First-principles data

1. Hf4N4SO (Cmmm): DFT (r2SCAN) (remark: doubtful: the cell and its end members may not have kept one structure) energy of mixing from Hf2N2O and Hf2N2S in the I4/mmm structure 69.61 meV/atom